Formula & Symmetry & Theory & Pressure derivative of the highest zone-centre vibrational frequency [cm⁻¹ per GPa] & Mode Grüneisen parameter of the highest-frequency zone-center phonon & dω/dP of the highest Raman-active mode [cm⁻¹ per GPa] & Hydrostatic bulk modulus [GPa] & Highest Γ-point phonon frequency without LO–TO splitting [cm⁻¹] \\
\hline
LiScO2 & I41/amd & r2SCAN meta-GGA & 2.71 & 0.59 & 2.71 & 114 & 524 \\